First-principles data

the C-doped Rh Σ13(320) GB (C_Rh at the tight site) was studied in r²SCAN, where its excess volume equals 0.576 angstrom and its specific resistance equals 0.443 fΩ m².

an amorphous Ti0.62(Si,Ge)0.38 contact on Si0.5Ge0.5 (sample 3) with P in place of the plane-1 Si atom at site 1 (adjacent to 3 Ti, 2 Ge and 1 Si) was studied in HSE06 with spin–orbit coupling, where its energy of segregation from the bulk equals -1.44 eV and its change in electron Schottky barrier height equals -0.126 eV.

Within HSE, an elementary silicon diffusion step along the O–Si⁴⁺–O linkage in model A of the Si(001)–SiO2 boundary with +0.7% applied strain (around site 18, Si–O–Si = 144° and 154°) is found to have a defect formation energy relative to the atom in c-Si of 2.84 eV, an E_final − E_initial for the jump of 1.36 eV and a migration energy barrier of 2.01 eV.

Within r²SCAN (CP2K, on a learned potential's structure, mesh ang: 28, transmission mesh ang: 130), the W Σ5(310) GB with B inserted into cavity 1 is found to have a specific resistance of 2.159 fΩ m².

In for Si in plane 2 (site 4, with 2 Co and 3 Si as neighbours) at a contact of amorphous Co0.50Si0.50 on Si, sample 1 was studied in r²SCAN, where its volume expansion caused by the dopant equals 10.6 Å³, its residual energy after dopant removal equals 0.00024 eV and its absolute residual ΔV after dopant removal equals 0.16 Å³.

Within LDA (CP2K, unrelaxed, basis: double-ζ polarised, grid ry: 600, mesh ang: 30, reach ang: 12, transmission mesh ang: 130), the Mo Σ9(221) grain boundary is found to have a specific resistance of 0.886 fΩ m².

Within the mean of r²SCAN and BEEF-vdW, an oxygen adlayer on Fe(110) with the second metal layer replaced by Cr (remark: unreliable for Cr and the heavier lanthanides) is found to have an adsorption energy ΔE_O at θ = 1/4 ML of -3.36 eV, a frequency of the oxygen vibration normal to the surface at 1/4 ML coverage of 483 1/cm and an energy change on swapping the surface and subsurface layers under oxygen of -0.47 eV per atom.

Within r²SCAN (our DFT code, on a learned potential's structure, mesh ang: 28, transmission mesh ang: 130), a Σ11(113) grain boundary in Rh with B at interstitial site 1 and H at interstitial site 2 is found to have a specific resistance of 0.416 fΩ m².